Simulation summary

an O vacancy near the interface of amorphous Al2O3 on β-Ga2O3(-201), 2.6 Å into the amorphous Al2O3 from interface 2, at a site bonded to 3 Al | TASK (remark: one site in one model; includes a wider rearrangement of the stack; not converged with the cell's size; a lower structure may be missing; the same calculation in HSE06 missed its lab check) | Fermi-level position of the +2/0 charge-state crossover above the β-Ga₂O₃ VBM 3.20 eV